Calculated properties

Formula	System	Functional	Remark	Thermochemical threshold at 0 K [eV]
dissociative ionization of gaseous GeI by electron impact to form Ge⁺ + I + 2 e⁻	-	PBE0-D3(BJ)//ωB97X-D3(BJ)	not checked against measurements	10.80
gas-phase dissociative electron attachment e⁻ + tmeda → (CH3)2NCH2CH2N(CH2)CH3⁻ + H	parent molecule: tetramethylethylenediamine	PBE0-D3(BJ)//ωB97X-D3(BJ)	not checked against measurements	3.98
formation of the OH⁺ fragment ion via e⁻ + Be(OH) → Be + OH⁺ + 2e⁻ in the gas phase	-	B2GP-PLYP-D3(BJ)//ωB97X-D3(BJ)	not checked against measurements	17.58
gas-phase dissociative electron attachment e⁻ + AlMe2(OiPr) → AlMe2 + OiPr⁻	-	r2SCAN-D4//ωB97X-D3(BJ)	not checked against measurements	3.13
the gas-phase dissociative electron attachment e⁻ + IrO2Br2 → IrOBr2⁻ + O	-	ωB97M-V//ωB97X-D3(BJ)	not checked against measurements; unsure, as CCSD(T) disagrees	0.06
gas-phase dissociative electron attachment e⁻ + B(OEt)2 → B(OEt)⁻ (as loosely held pieces) + OEt	-	r2SCAN-D4//ωB97X-D3(BJ)	not checked against measurements; a structure keeps a stray imaginary mode	2.68
gas-phase dissociative electron attachment e⁻ + Rh(CO)(CNMe) → Rh(CO)⁻ + CNMe	CNMe: methyl isocyanide	PBE0-D3(BJ)//ωB97X-D3(BJ)	not checked against measurements	0.70
gas-phase dissociative ionization e⁻ + Zr(OEt)4 → Zr(OEt)3⁺ + OEt + 2 e⁻	-	PBE0-D3(BJ)//ωB97X-D3(BJ)	not checked against measurements; a structure keeps a stray imaginary mode	10.35
dissociative attachment of a free electron to Mo(O)HCl (gas phase, products MoHCl⁻ and O)	-	CCSD(T)//ωB97X-D3(BJ)	not checked against measurements; some of this molecule's thresholds have a large triples correction	4.95
NSi2H6⁻ + SiH2 fragmentation channel in DEA to gaseous SiH2(NSi2H6)	-	CCSD(T)//ωB97X-D3(BJ)	not checked against measurements	0.71
the gas-phase dissociative electron attachment e⁻ + HfClBr → HfBr⁻ + Cl	-	PBE0-D3(BJ)//ωB97X-D3(BJ)	not checked against measurements	4.58
the gas-phase ion-pair formation e⁻ + CHF=CF → CHFC⁺ + F⁻ + e⁻	parent molecule: 1,2-difluorovinyl radical	B2GP-PLYP-D3(BJ)//ωB97X-D3(BJ)	not checked against measurements	12.01
gas-phase electron-impact dissociative ionization OsOF2 + e⁻ → O⁺ + OsF2 + 2e⁻	-	PBE0-D3(BJ)//ωB97X-D3(BJ)	not checked against measurements	19.22
gas-phase ion-pair formation e⁻ + Ti(C5Me5)(OMe) → Ti(OMe)⁺ + C5Me5⁻ + e⁻	-	ωB97M-V//ωB97X-D3(BJ)	not checked against measurements	9.10
gas-phase dissociative ionization e⁻ + ZrCl(OEt) → Zr(OEt)⁺ + Cl + 2 e⁻	-	CCSD(T)//ωB97X-D3(BJ)	not checked against measurements; a ground state's spin is unsure	11.04
the gas-phase dissociative electron attachment e⁻ + Mg(vinyl)Cl → Mg(vinyl) + Cl⁻	-	r2SCAN-D4//ωB97X-D3(BJ)	not checked against measurements	1.25